At the HSE06 hybrid DFT level, Ba₃CaGa₃ in P6₃/mmc, No. 194 shows a density of states within about 0.4 eV of the Fermi level of 0.483 states/eV per atom. At the HSE06 hybrid DFT level, a neutral Al vacancy in Zr2Pd2Ag2InAl in P-4m2 (32-atom cell) shows a density of states within about 0.4 eV of the Fermi level of 0.365 states/eV per atom. According to DFT-LDA, an Au-on-Zn substitution (site 2 of 5) in Ca₂NiZn₇ in C222, No. 21 (1 out of 21) (remark: doubtful: it includes the strain energy of another functional's geometry) has a substitution energy of -0.48 eV. At the HISS level, the (11-20) surface of TiMoC in R3m (6.0 Å film) shows a density of states within about 0.2 eV of the Fermi level of 0.493 states/eV per atom. At the r2SCAN meta-GGA level, SrSn₂ in P3̄m1, No. 164 shows a theoretical gap between filled and empty levels of 0.000 eV. According to PET-OMAD-S (machine-learned potential), the (112̄0) face of KLi₂LuSb₂ in P3̄m1, No. 164 (thickness t = 6.9 Å) has a surface energy of 0.51 J/m2. At the r2SCAN meta-GGA level, the (1 1 0) face of Ag₃Cu₇ in Pmmm, No. 47 (thickness t = 8.1 Å) (remark: doubtful: the cells may differ in a second way, such as a distortion that only some of them made, so their differences needn't come from the stated change) shows a surface energy of 1.34 J/m2. At the DFT-LDA level, Ti substituting for In (site 1 of 3) in ScIn3S6 in R3 (1 in 12) (remark: doubtful: the moment doesn't fit the electron count, so bands are partly filled on this k-mesh) shows a net spin moment of the cell of 0.747 μB and a largest spin moment on one atom of 0.602 μB. At the DFT-LDA level, neutral P on the Sb site (next to 4 Ga) in Ga₅AlP₂Sb₄ in P1, No. 1 (vs. pure elements, 24 atoms/cell) (remark: doubtful: it includes the strain energy of another functional's geometry) shows a formation energy of -0.10 eV. According to DFT (PBEsol), an Ag-on-Au substitution in Ca₄AuGa₃ in Pmm2, No. 25 (1 out of 4) has a substitution energy of 0.96 eV. According to r2SCAN+D3(BJ)-ATM, a two-dimensional structure of BiSb₂GaTe₆ in Cm, No. 8 (number of layers: 1) has a formation energy of -0.13 eV/atom. According to MACE-MPA-0 (machine-learned potential), Hg substituting for Al (5-fold site) in Al2SiO5 in Pnnm (1 in 8) has a substitution energy of 8.87 eV. At the DFT-LDA level, a Pt-on-Co substitution in Co₂HfSi₂ in I4/mmm, No. 139 (1 out of 10) (remark: doubtful: it includes the strain energy of another functional's geometry) shows a substitution energy of 0.18 eV. According to DFT (PBEsol), a neutral Ni vacancy in ScNiGa₅ in P4/mmm, No. 123 (vs. pure elements, 28 atoms/cell) has a formation energy of 1.58 eV. According to r2SCAN meta-GGA, the (0 1 0) face of VRuO₃ in P1̄, No. 2 (thickness t = 4.2 Å) has a net magnetic moment of 0.00 μB/atom. According to r2SCAN+rVV10, a Lu-on-Ba substitution in Ba₂LaRuO₆ in P1̄, No. 2 (1 out of 6) (remark: not the ground state; doubtful: differences from other cells or methods may come from unequal k-meshes, smearings or other settings) has a largest spin moment on one atom of 1.653 μB. According to HSE06 hybrid DFT, the (100) surface of Zn2SnGeAs4 in I-4 (8.6 Å film) has a theoretical smallest direct gap of 0.940 eV. At the SOGGA level, Sb substituting for Si (site 2 of 2) in MgHgSi2As4 in I-4 (1 in 16) (remark: doubtful: the k-mesh, or the interpolation on it, may be too coarse) shows a substitution energy of 1.27 eV. According to r2SCAN meta-GGA, Ba₂AuAs in Immm, No. 71 has a density of 7.150 g/cm³, a mean distance to the nearest neighbour of 3.454 Å and a mean distance from As to its 8 nearest neighbours of 3.454 Å. According to HSE06 hybrid DFT, an Al-on-Zn substitution (site 2 of 2) in CdHg₂Zn₂Te₅ in P1, No. 1 (1 out of 6) (remark: doubtful: it includes the strain energy of another functional's geometry) has a substitution energy of 1.11 eV. At the BEEF-vdW level, the (1 1 0) face of SrAsH in P2₁/m, No. 11 (thickness t = 15.8 Å) shows an electron affinity of 3.01 eV. According to DFT (PBEsol), a neutral Zn vacancy (next to 1 S and 3 Se) in Zn₅SSe₂Te₂ in Cm, No. 8 (vs. pure elements, 30 atoms/cell) has a formation energy of 2.80 eV. At the LDA (VWN) level, Zr₂Nb₂Ru in R3m, No. 160 shows a density of states within about 0.4 eV of the Fermi level of 1.006 states/eV per atom. According to r2SCAN+SOC, the (1 1 0) face of Hf₃Zn₂ in P4/mmm, No. 123 (thickness t = 4.6 Å) (remark: doubtful: it includes the strain energy of another functional's geometry) has a surface energy of 1.90 J/m2.